## Sc4Se5 in #2
r2SCAN+rVV10 results
volume per atom: 22 Å³ per atom

## NiSn2Te3 in #123
r2SCAN+rVV10 results
volume per atom: 29 Å³ per atom

## Ge2Se5 in #15
r2SCAN+rVV10 results
volume per atom: 28 Å³ per atom

## V3Cr2GaSn2 in #87
r²SCAN results
volume per atom: 16 Å³ per atom